{"formula": "Y2BaO4", "sg": "No. 62", "case": "(001) facet", "xc": "the study of adsorption in HSE06 (starting from r2SCAN's structures)", "NH3 adsorption energy (HSE06) [eV]": -0.79}